Simulation summary

Ti3AgTe6 (11-20) surface (#148), 6.6 Å film | N12 | density of states within about 0.2 eV of the Fermi level: 0.826 states/eV per atom
MoReS2Se2 (Pm), sheet, 2 layers | r²SCAN+rVV10 | work function: 4.42 eV